DFT results

SeSn3Te2 [I4/mmm, no. 139], shear strain of +1.8% between the [001] and [100] directions
functional: PET-OMat-S (machine-learned potential)
ΔE vs. the undeformed cell: 0.261 meV per atom
shear stress component: 0.168 GPa

Ge5Na [P-42_1m, no. 113], uniaxial [110] strain of +2%
functional: LDA
remark: doubtful
ΔE vs. the undeformed cell: 3.174 meV per atom

As5In6Sb [Pm, no. 6], shear strain of +1.5% between the [010] and [100] directions
functional: PBE
ΔE vs. the undeformed cell: 0.527 meV per atom
shear stress component: 0.371 GPa

Al2SnWO8 [Cm], +1.12% shear strain between [100] and [010]
functional: PET-MAD-S 1.6 (machine-learned potential)
ΔE vs. the undeformed cell: 0.270 meV per atom
shear stress component: 0.683 GPa

TiWO5 [Pmn21], +1.6% biaxial strain in the (001) plane
functional: PET-OMat-S (machine-learned potential)
ΔE vs. the undeformed cell: 6.171 meV per atom
average in-plane stress (σxx + σyy)/2 (tensile > 0): 4.254 GPa

β-AlNi, ε_biax = -1% in the (110) plane
functional: EAM (force field)
ΔE vs. the undeformed cell: 2.388 meV per atom
average in-plane stress (σxx + σyy)/2 (tensile > 0): -3.460 GPa

ZrGeSi [C2/c], -3.6% uniaxial strain along [001]
functional: PET-OMat-S (machine-learned potential)
ΔE vs. the undeformed cell: 16.68 meV per atom
uniaxial tensile stress (negative in compression): -8.531 GPa

Ge6PbSi [Amm2, no. 38], uniaxial [010] strain of +1.6%, laterally clamped
functional: PBE
ΔE vs. the undeformed cell: 1.739 meV per atom
uniaxial tensile stress (negative in compression): 1.512 GPa

CoNiAl2 [P4/mmm], -1.2% biaxial strain in the (110) plane
functional: SevenNet-0 (machine-learned potential)
ΔE vs. the undeformed cell: 1.312 meV per atom
average in-plane stress (σxx + σyy)/2 (tensile > 0): -1.452 GPa

O6PbSrZr2 [Pmm2, no. 25], uniaxial [010] strain of +1.5%, laterally clamped
functional: PBEsol
ΔE vs. the undeformed cell: 2.224 meV per atom
uniaxial tensile stress (negative in compression): 3.649 GPa

InN4Sc2Y [I4/mmm, no. 139], uniaxial [110] strain of -4.5%
functional: PET-MAD-S 1.6 (machine-learned potential)
ΔE vs. the undeformed cell: 26.19 meV per atom
uniaxial tensile stress (negative in compression): -15.30 GPa

ordered Ge0.25Si0.75 [P-4m2, no. 115], ε_biax = +2% in the (100) plane
functional: PBEsol
ΔE vs. the undeformed cell: 9.740 meV per atom
average in-plane stress (σxx + σyy)/2 (tensile > 0): 3.710 GPa

NaAlTe2 [I4/mcm], -1.5% biaxial strain in the (001) plane
functional: PBEsol
ΔE vs. the undeformed cell: 2.633 meV per atom
average in-plane stress (σxx + σyy)/2 (tensile > 0): -0.888 GPa

Mg5O6Zn [P31m, no. 157], +3% (10-10) biaxial strain, out-of-plane dimension fixed
functional: PET-MAD-S 1.6 (machine-learned potential)
ΔE vs. the undeformed cell: 17.04 meV per atom
average in-plane stress (σxx + σyy)/2 (tensile > 0): 7.363 GPa

ordered Cd0.5Hg0.5S0.5Te0.5 [P3m1, no. 156], ε_biax = -0.8% in the (0001) plane
functional: revPBE
ΔE vs. the undeformed cell: 0.868 meV per atom
average in-plane stress (σxx + σyy)/2 (tensile > 0): -0.518 GPa

ordered Ba0.5Sr0.5ZrO3 [Amm2, no. 38], uniaxial [001] strain of +2.4%
functional: SevenNet-0 (machine-learned potential)
ΔE vs. the undeformed cell: 4.679 meV per atom
uniaxial tensile stress (negative in compression): 4.090 GPa

W2MoS4Se2, sheet, +3% biaxial strain in its plane
functional: PBEsol
ΔE vs. the undeformed cell: 25.64 meV per atom
mean normal membrane stress (tension positive): 4.547 N/m

ordered Ta0.75Nb0.25C [Pm-3m, no. 221], ε_biax = +1.6% in the (001) plane
functional: PBE
remark: doubtful
ΔE vs. the undeformed cell: 10.43 meV per atom

AlAs2Ga2Sb [Imm2, no. 44], uniaxial [100] strain of +0.75%
functional: PET-MAD-S 1.6 (machine-learned potential)
ΔE vs. the undeformed cell: 0.443 meV per atom
uniaxial tensile stress (negative in compression): 0.735 GPa

stannite Cu2HgSe4Sn, uniaxial [001] strain of +4.5%, laterally clamped
functional: r²SCAN
ΔE vs. the undeformed cell: 10.97 meV per atom
uniaxial tensile stress (negative in compression): 3.213 GPa

ordered Ta0.5Nb0.5WO4 [Cmm2, no. 35], ε_biax = +2% in the (010) plane
functional: PET-OMat-S (machine-learned potential)
remark: doubtful: it relaxed to a cell whose proportions differ from the given one's by over 8%
ΔE vs. the undeformed cell: 14.74 meV per atom
average in-plane stress (σxx + σyy)/2 (tensile > 0): 8.969 GPa

layered perovskite Br9Cs3Sb2, uniaxial [1-100] strain of +1%
functional: PBE
ΔE vs. the undeformed cell: 0.132 meV per atom
uniaxial tensile stress (negative in compression): 0.104 GPa

C2N4Ti3V3 [C2/m, no. 12], ε_biax = +1.2% in the (001) plane
functional: GFN1-xTB (tight binding)
ΔE vs. the undeformed cell: 3.681 meV per atom
average in-plane stress (σxx + σyy)/2 (tensile > 0): 4.870 GPa

α-quartz SiO2 [P3221], -1% biaxial strain in the (0001) plane
functional: PET-OMat-S+D3(BJ) (machine-learned potential)
ΔE vs. the undeformed cell: 0.723 meV per atom
average in-plane stress (σxx + σyy)/2 (tensile > 0): -0.938 GPa